First-principles data

Task: estimate the DFT (r2SCAN) result for the yttrium scandium germanide YScGe (P-62m).
Answer: Curie point temperature 913 K, TMF 1340 K, θCW 1330 K and magnon bandwidth 1160 meV

Task: estimate the DFT (r2SCAN) result for the Ta-Mn compound TaMn (Pm-3m).
Answer: ε2^inter(3 eV) 30 and ε2^inter(5 eV) 16

Q: What does DFT (r2SCAN) give for the Nb-Ru-Au compound Nb2RuAu (I4/mmm)?
A: The reflectance at 450 nm is 58 %, the reflectance at 550 nm is 64 %, the reflectance at 633 nm is 65 % and the reflectance at 650 nm is 65 %.

Q: What does DFT (r2SCAN) give for the Ti-Ga-Al compound Ti2Ga3Al (Cmmm)?
A: The n(Al 3p) per atom summed over filled states is 2.1 and the occupied Al 3p band centre relative to EF is -4.30 eV.

Task: estimate the DFT (r2SCAN) result for Rh2AuAl (P4/mmm).
Answer: enthalpy of formation -0.49 eV/atom

Task: estimate the r2SCAN+rVV10 shifted to the HSE06 gap result for the barium strontium arsenide BaSr2As4 (Fdd2).
Answer: refractive index na at 589 nm 4.48, real part of the refractive index for E ∥ b at 589 nm 3.36 and refractive index along the c axis at 589 nm 3.19

Task: estimate the DFT (r2SCAN) result for TaRhPd (I4mm).
Answer: ρλ along the worst axis 23.3 ×10⁻¹⁶ Ω m²

Q: What does r2SCAN+rVV10 shifted to the HSE06 gap give for K5NpS6 (C2/m)?
A: The n(0) is 2.19, the high-frequency dielectric constant is 4.81, the RI at 589 nm is 2.63, the birefringence Δn at long wavelengths is 0.018, the Δn at 589 nm is 0.022 and the energy at which direct absorption first reaches 1 per micrometre is 1.96 eV.

Task: estimate the DFT (r2SCAN) result for Ti5AuGa4 (P4/mmm).
Answer: n(Ga 4p) per atom summed over filled states 2.4 and occupied Ga 4p band centre relative to EF -3.23 eV

Q: What does DFT (r2SCAN) give for the Mo-Ni-Pt compound MoNi4Pt3 (I4/mmm)?
A: The elastic stiffness constant C11 is 362 GPa, the elastic stiffness constant C12 is 201 GPa, the elastic stiffness constant C13 is 206 GPa, the elastic stiffness constant C33 is 273 GPa, the elastic stiffness constant C44 is 132 GPa and the elastic stiffness constant C66 is 110 GPa.

Q: What does DFT (r2SCAN) give for the Cu-Zn-In compound Cu6Zn6In (Immm)?
A: The ε2^inter(3 eV) is 8.5 and the ε2^inter(5 eV) is 5.1.

Q: What does DFT (r2SCAN) give for the Cr-Fe compound Cr5Fe (Cmmm)?
A: The modulus of elasticity in shear is 116 GPa, the Young modulus is 263 GPa, the Poisson's ratio is 0.13, the D_calc is 6.99 g cm⁻³, the bulk modulus B is 118 GPa and the universal anisotropy index A^U is 0.05.

Q: What does DFT (r2SCAN) give for the titanium zinc antimonide Ti6ZnSb (P-6m2)?
A: The net spin moment is 0.00 Bohr magnetons per atom.

Q: What does r2SCAN+U+rVV10 give for the actinium iron chloride AcFe2Cl8 (P-1)?
A: The V/N is 26.9 Å³ per atom.

Task: estimate the DFT (r2SCAN) result for the Ce-Ru-In compound CeRuIn2 (Cmcm).
Answer: average interband contribution to Im(ε) in the 800–2500 nm range 27

Q: What does r2SCAN+U+rVV10 shifted to the HSE06 gap give for Br6ISV3 (Cm)?
A: The computed blueshift of the absorption onset from the bandgap is 0.10 eV, the energy at which direct absorption first reaches 10 per micrometre is 2.38 eV, the direct contribution to the absorption coefficient at 589 nm is 0.00 per μm and the photovoltaic efficiency limit of a 0.5 μm film from direct optical transitions is 18.4 %.

Q: What does r2SCAN+rVV10 give for ClGd2IO2 (P4mm)?
A: The enthalpy of formation is -3.21 eV/atom.

Q: What does DFT (r2SCAN) give for GaLaO2S (P4mm)?
A: The magnitude of CQ(Ga) is 1.15 MHz, the highest pure quadrupole resonance frequency of gallium is 0.576 MHz, the electric field gradient Vzz at O is 8.23 ×10²¹ V/m², the EFG asymmetry parameter η at the O site is 0.55, the magnitude of CQ(O) is 5.09 MHz and the highest pure quadrupole resonance frequency of oxygen is 1.45 MHz.

Task: estimate the hybrid DFT (HSE06) result for the lithium calcium manganese hydride LiCa2MnH6 (Fm-3m).
Answer: computed minimum direct energy gap 3.57 eV and computed SOC-corrected band gap 3.56 eV

Task: estimate the DFT (r2SCAN) result for CeGdO2Os2P2 (P4mm).
Answer: computed SOC-corrected band gap 0.00 eV

Task: estimate the DFT (r2SCAN) result for Nb3Rh2Pt3 (Pmmm).
Answer: minimum Nb–Pt interatomic distance 2.78 Å, minimum Nb–Rh interatomic distance 2.78 Å and nearest-neighbour spacing d(Pt–Pt) 2.78 Å

Q: What does DFT (r2SCAN) give for Ta2BP (P63/mmc)?
A: The computed VBM–CBM gap is 0.00 eV.

Task: estimate the DFT (r2SCAN) result for the Sc-Pt-Ga compound Sc3Pt4Ga4 (Immm).
Answer: computed VBM–CBM gap 0.00 eV

Task: estimate the hybrid DFT (HSE06) result for the gallium zirconium bromide GaZrBr5 (C2/c).
Answer: computed VBM–CBM gap 2.62 eV

Task: estimate the r2SCAN+rVV10 result for the copper platinum chloride CuPtCl5 (C2/c).
Answer: computed VBM–CBM gap 0.00 eV

Task: estimate the DFT (r2SCAN) result for As2O6Pd (Pmna).
Answer: bulk modulus B0 28 GPa

Q: What does DFT (r2SCAN) give for the Y-Zr-Rh compound YZr2Rh (P4mm)?
A: The n(Y 4d) per atom summed over filled states is 2.1, the occupied Y 4d band centre relative to EF is -1.89 eV, the n(Zr 4d) per atom summed over filled states is 3.0, the occupied Zr 4d band centre relative to EF is -1.55 eV, the n(Rh 4d) per atom summed over filled states is 8.4 and the occupied Rh 4d band centre relative to EF is -2.85 eV.

Q: What does r2SCAN+rVV10 shifted to the HSE06 gap give for O3P4S6 (P2_1/m)?
A: The index of refraction at 589 nm almost perpendicular to the ab-plane is 2.12, the real part of the refractive index for E ∥ b at 589 nm is 2.13 and the 589 nm refractive index along an indicatrix axis inclined at 4° to a is 2.22.

Q: What does DFT (r2SCAN) give for the cobalt tin sulfide Co4SnS8 (F-43m)?
A: The average Bader charge of Co is 0.79 e, the average Bader charge of Sn is 1.51 e and the average Bader charge of S is -0.58 e.

Q: What does DFT (r2SCAN) give for cubic HfO7V2 (Pa-3)?
A: The elastic stiffness constant C11 is 139 GPa, the elastic stiffness constant C12 is 48.2 GPa and the elastic stiffness constant C44 is 28.1 GPa.

Q: What does r2SCAN+rVV10 give for Br5Cl2Cs3Sr2 (I4/mmm)?
A: The n(Cs 5p) per atom summed over filled states is 6.0, the centroid of the occupied Cs 5p PDOS (E_VBM = 0) is -6.60 eV, the n(Br 4p) per atom summed over filled states is 5.8, the centroid of the occupied Br 4p PDOS (E_VBM = 0) is -0.96 eV, the n(Cl 3p) per atom summed over filled states is 5.8 and the centroid of the occupied Cl 3p PDOS (E_VBM = 0) is -0.73 eV.

Q: What does DFT (r2SCAN) give for the lead cerium copper sulfide PbCeCuS4 (P2_1/m)?
A: The D(EF) with spin-orbit interaction is 0.67 per eV per atom.